r²SCAN predicts that a neutral aluminum vacancy (V_Al) (site 3 of 4) in Al8Cu4Zr (Immm, #71) (supercell size: 26 atoms) has a mean outward displacement of first-shell atoms from the defect site of -0.081 Å and a maximum host-atom displacement Δr_max of 0.394 Å.